Calculated properties

Compound	System	Method	q_Bader(Ni) [e]	Total ligand charge from Bader analysis [e]	Outward displacement of the Ni atom [Å]	Shortest Ni–surface bond length [Å]	Nb(Ni–surface), remaining
NiCl2 (10-14)	top Ni atom (originally bonded to 5 Cl) carrying 1 SCH3 (the surface has 1 Cl fewer), 1.44 nm² cell	r2SCAN+rVV10	1.05	-0.31	-0.02	2.30	4
clean (100) surface of NiO	top Ni atom (originally bonded to 5 O) carrying 1 CH3COO (the surface has 1 H on its O atoms), 1.38 nm² cell	r2SCAN+rVV10	1.30	-0.72	0.16	2.11	5